Calculated properties

InS in No. 194 / r²SCAN+rVV10 shifted to the HSE06 gap / theoretical excess of the optical onset over the energy gap 0.08 eV / absorption threshold for vertical transitions at α = 10 μm⁻¹ 3.41 eV / α at 589 nm (direct transitions only) 2.1 per μm / theoretical maximum power conversion efficiency of a 0.5 μm thick solar cell from direct absorption 24.5 %